Simulation summary

Compound	System	Theory	Remark	Log10 of the rate of crossing the barrier in s⁻¹ (from the gas at 1 Torr, per free site, 100 °C)	Log10 of the rate of crossing the barrier in s⁻¹ (from the gas at 1 Torr, per free site, 200 °C)	Log10 of the rate of crossing the barrier in s⁻¹ (from the gas at 1 Torr, per free site, 300 °C)	Log10 of the rate of crossing the barrier in s⁻¹ (from the gas at 1 Torr, per free site, 400 °C)	Log10 of the rate constant of crossing the barrier in s⁻¹ (from the adsorbed state, 100 °C)	Log10 of the rate constant of crossing the barrier in s⁻¹ (from the adsorbed state, 200 °C)
hydroxylated (0001) slab of hexagonal La2O3 bearing 10.0 OH per square nanometer of surface	reaction O-TaCl4* + H2O → O-TaCl3(OH)* + HCl (co-reactant's ligand exchange; following O-H* + TaCl5 → O-TaCl4* + HCl; the grafted Ta is bonded to two O of the surface; one surface proton has also moved), 1.20 nm² simulation cell	transition-state theory on ωB97M-V//r2SCAN+rVV10	r2SCAN+rVV10 missed its lab check on barriers; a lower path may exist; the products lie above the transition state; the saddle may be that of another motion	1.8	2.0	2.1	2.2	5.1	6.9